Simulation summary

Crystal & Symmetry & Method & Result \\
\hline
CsAu$_2$Zn & R$\bar{3}$m & r²SCAN & crystal density 8.29 g/cc; energy relative to competing phases 49 meV/atom; crystal binding energy relative to isolated atoms 2.54 eV/atom; Fermi-level density of states 0.27 per eV per atom \\
Li4Sr3Sb4 & Immm & r²SCAN & magnetization M 0.0 μB/atom \\
RbPb$_2$IO$_6$ & R3 & r²SCAN+rVV10 & formation energy -1.1 eV/atom \\
Ca2MgPd3 & R-3m & r²SCAN & crystal density 5.97 g/cc; energy relative to competing phases 0 meV/atom; crystal binding energy relative to isolated atoms 3.72 eV/atom; Fermi-level density of states 0.32 per eV per atom \\
KCu2S2 & I4/mmm & r²SCAN+rVV10, from the optical spectrum & plasma frequency ω$_p$ of the free electrons 2.60 eV \\
Li$_2$MgSi & Fm$\bar{3}$m & r²SCAN & cell volume per atom 15 A^3/atom \\
KHClF & Ima2 & r²SCAN & hydrostatic charge constant (d$_h$) 5.6 pC/N; lowest principal piezoelectric d coefficient (E ∥ polar axis) -14.5 pC/N; largest shear component of the piezoelectric tensor d$_{ij}$ 33.1 pC/N; maximum thickness-shear electromechanical coupling coefficient k² 12.1 % \\
KPd$_2$Sb$_2$ & I4/mmm & r²SCAN & width of the spectral range with hyperbolic behavior 0.00 eV; C* 13; CIE L* 75; a* value 0.00; colour coordinate b* 13; lowest plasma energy E$_p$ over electric-field directions 2.85 eV \\
Tl$_3$BrCl$_2$ & P$\bar{3}$m1 & r²SCAN & cell volume per atom 30 A^3/atom \\
PdPtAuH & I4mm & r²SCAN+rVV10 & cell volume per atom 12 A^3/atom \\
YPd$_2$Ge$_2$ & I4/mmm & r²SCAN & crystal density 8.16 g/cc; energy relative to competing phases -24 meV/atom; crystal binding energy relative to isolated atoms 4.85 eV/atom; Fermi-level density of states 0.47 per eV per atom \\
Dy$_2$Hg$_2$Sn & P4/mbm & GGA-PBEsol & formation energy -0.6 eV/atom \\